Calculated properties

Q: What does PBE0-D3(BJ) give for gaseous La(iPr-fmd)3 (iPr-fmd: N,N'-diisopropylformamidinato)?
A: The La-N distance (centre to ligand) is 2.512 Å, the intrinsic atomic orbital charge on the central La is 1.24 e and the Bader charge on the central La is 2.21 e.

Task: estimate the ωB97X-D3(BJ) result for gaseous La(NH2)2⁻ (singlet, anion of: diamidolanthanum).
Answer: La-N distance (center to ligand) 2.317 Å and N-La-N angle 115 degrees

Task: estimate the PBE0-D3(BJ) result for gaseous La(NHtBu)3.
Answer: La-N distance (centre to ligand) 2.284 Å, intrinsic atomic orbital charge on the central La 1.10 e and Bader charge on the central La 2.03 e